DFT results

Crystal	Case	Method	Remark	Adsorption energy before reaction (negative if bound) [eV]
clean Si(001)-(2×1)	reaction GeH2(g) → GeH2* (addition to dangling bonds; the Ge atom bridges the two sites) at neighbouring atoms of two dimers in one row (bare Si and bare Si), 2.36 nm² supercell	RPBE//r2SCAN+rVV10	not checked against measurements; one of the step's bonds has already formed	-2.27